DFT results

Compound; Space group; Case; Method; Remark; Result
BiGa2AlO6; C2/c; -; DFT (r2SCAN); has imaginary modes; ωLO,max 937 cm⁻¹
SrCa3Se4; P4/mmm; at 300 K; r2SCAN+rVV10; -; "κph 11 W/mK; lattice thermal conductivity κ_pure of isotopically pure material 11 W/mK; lattice thermal conductivity including grain-boundary scattering (100 nm grains) 6.4 W/mK; thermal diffusivity α (lattice only) 7.3 mm²/s; CV 1.47 MJ/(m³ K); heat-capacity-weighted anharmonic linewidth (% of frequency) 0.95"